Calculated properties

Task: estimate the r²SCAN result for an O atom (bonded to 3 In and 1 Ga; 3.85 Å from the defect) at an O vacancy (charge 0; the missing O was bonded to 2 In and 1 Ga; nearest metals Ga at 1.4 Å, In at 2.1 Å, In at 2.5 Å, Ga at 2.9 Å and Ga at 3.3 Å) in amorphous In-Ga oxide (In:Ga = 1:2) (remark: such values missed their lab check; a learned potential made the glass).
Answer: electric quadrupole coupling constant C_Q of the O-17 nucleus 1.53 MHz and quadrupolar asymmetry parameter η_Q 0.64

Task: estimate the HSE06 on r²SCAN geometries result for an O atom (bonded to 2 In and 1 Ga; 3.19 Å from the defect) at an O vacancy with one H 3.4 Å away (charge -1; as H on metal; the missing O was bonded to 2 In, 1 Ga and 1 Zn; the metals nearest to the vacant site are In at 1.5 Å, In at 1.8 Å, In at 2.6 Å, In at 2.8 Å and Ga at 3.4 Å) in amorphous phase of In-Ga-Zn-O with 2:3:1 cation stoichiometry (remark: such values missed their lab check; a learned potential made the glass; metals trap two of the electrons, and in HSE06 such forms are almost never as stable as charge +1).
Answer: electric quadrupole coupling constant C_Q of the O-17 nucleus 6.11 MHz

Task: estimate the r²SCAN result for an O atom (bonded to 2 In, 1 Ga and 1 Zn; 2.40 Å from the defect) at interstitial H (charge +1; as a hydroxyl; nearest metals In at 2.7 Å, Zn at 2.7 Å, Zn at 2.8 Å, In at 2.8 Å and In at 2.9 Å) in amorphous In-Ga-Zn oxide (In:Ga:Zn = 4:1:1) (remark: such values missed their lab check; a learned potential made the glass).
Answer: electric quadrupole coupling constant C_Q of the O-17 nucleus -1.89 MHz and quadrupolar asymmetry parameter η_Q 0.16

Task: estimate the r²SCAN result for an O atom (bonded to 2 Ga and 2 Zn at 1.88 to 2.03 Å) in amorphous phase of In-Ga-Zn-O with 1:3:2 cation stoichiometry (no defects, quench #6) (remark: such values missed their lab check; a learned potential made the glass; the sign means little, as η is near 1).
Answer: electric quadrupole coupling constant C_Q of the O-17 nucleus 1.88 MHz and quadrupolar asymmetry parameter η_Q 0.93

Task: estimate the r²SCAN result for an O atom (bonded to 2 In and 2 Ga; 3.56 Å from the defect) at an O vacancy holding one H (charge -1; as H on metal; the missing O was bonded to 3 In and 1 Ga; nearest metals Ga at 1.7 Å, In at 2.0 Å, In at 2.4 Å, In at 2.7 Å and In at 2.9 Å) in non-crystalline In-Ga oxide of metal composition In:Ga = 1:1 (remark: such values missed their lab check; a learned potential made the glass; the structure isn't a minimum in HSE06; it may ionize in a larger cell; metals trap two of the electrons, and in HSE06 such forms are almost never as stable as charge +1; the sign means little, as η is near 1).
Answer: electric quadrupole coupling constant C_Q of the O-17 nucleus 1.94 MHz and quadrupolar asymmetry parameter η_Q 1

Q: What does HSE06 on r²SCAN geometries give for an O atom (bonded to 2 Ga and 2 Zn; 3.36 Å from the defect) at an O vacancy (charge 0; the missing O was bonded to 2 Ga and 1 Zn; nearest metals Zn at 1.5 Å, Ga at 1.9 Å, Ga at 2.4 Å, Zn at 3.2 Å and Zn at 3.4 Å) in non-crystalline Ga-Zn oxide of metal composition Ga:Zn = 1:2 (remark: such values missed their lab check; a learned potential made the glass; the sign means little, as η is near 1)?
A: The electric quadrupole coupling constant C_Q of the O-17 nucleus is 2.32 MHz.

Task: estimate the HSE06 on r²SCAN geometries result for an O atom (bonded to 3 In and 1 Zn; 2.58 Å from the defect) at an O vacancy (charge +2; the missing O was bonded to 4 In; nearest metals In at 2.1 Å, In at 2.2 Å, In at 2.5 Å, In at 2.6 Å and Zn at 3.4 Å) in amorphous In-Ga-Zn oxide (In:Ga:Zn = 10:1:1) (remark: such values missed their lab check; a learned potential made the glass; the sign means little, as η is near 1).
Answer: electric quadrupole coupling constant C_Q of the O-17 nucleus 2.72 MHz

Q: What does LAK on r²SCAN geometries give for an O atom (bonded to 2 In and 1 Ga; 2.77 Å from the defect) at an O vacancy (charge 0; the missing O was bonded to 3 In and 1 Zn; nearest metals In at 1.8 Å, In at 2.1 Å, Zn at 2.4 Å, In at 2.4 Å and Ga at 2.9 Å) in amorphous phase of In-Ga-Zn-O with 3:1:1 cation stoichiometry (remark: such values missed their lab check; a learned potential made the glass)?
A: The electric quadrupole coupling constant C_Q of the O-17 nucleus is 5.10 MHz.